[PBEsol] 4H-silicon carbide, vanadium atom occupying a C lattice site, 4H structure, vanadium shifted off the quasicubic carbon site to an interstitial-like position next to the vacancy, charge state +3 (remark: from a small supercell, whose images affect the defect strongly): distance from V to C (the 3 nearest C among the neighbors of V and of its starting site) = 1.99 Å, stretching force constant between V and C (the 3 nearest C among the neighbors of V and of its starting site) = 10.4 eV/Å², distance from V to Si (the 3 nearest Si among the neighbors of V and of its starting site) = 2.27 Å, stretching force constant between V and Si (the 3 nearest Si among the neighbors of V and of its starting site) = 12.7 eV/Å², distance from V to Si (the 4th to 6th nearest Si among the neighbors of V and of its starting site) = 2.50 Å, stretching force constant between V and Si (the 4th to 6th nearest Si among the neighbors of V and of its starting site) = 6.8 eV/Å²